Calculated properties

Q: What does EAM (force field) give for rhombohedral Ni4Au [R-3m] (at 4 GPa)?
A: The lowest optical phonon at the zone centre (negative if imaginary) is 50.57 cm⁻¹.

Task: estimate the PET-OMat-S (machine-learned potential) result for GeSi8C [R3m].
Answer: formation energy 0.2 eV per atom

Q: What does PET-OMat-S (machine-learned potential) give for rhombohedral Pb7SSe5Te [R3m]?
A: The bulk modulus is 42 GPa.

Task: estimate the AM05 result for RbSbCl3F [P1].
Answer: mean electron effective mass 0.68 electron masses